First-principles data

Calculations on dissolved Cd in TaN in P-62m (rich limits set by the pure elements or spontaneous vacancies, ignoring other compounds) with RPBE on r2SCAN geometries (remark: the same calculation in r2SCAN missed its lab check; may not be converged with the cell's size; this route is in doubt) yield an equilibrium activation energy of diffusion by Ta vacancies, from its most stable site (Ta-rich) of 6.39 eV and an equilibrium activation energy of diffusion by Ta vacancies, from its most stable site (N-rich) of 4.42 eV. Calculations on Sc solute in cubic TaC in Fm-3m, #225 (element-rich limits at μi = μi(pure element) or where a vacancy formation energy reaches zero, other compounds neglected) with DFT-r2SCAN (remark: this method missed its lab check; this route is in doubt) yield an equilibrium activation energy of diffusion by Ta vacancies, from its most stable site (Ta-rich) of 8.30 eV and an equilibrium activation energy of diffusion by Ta vacancies, from its most stable site (C-rich) of 7.67 eV.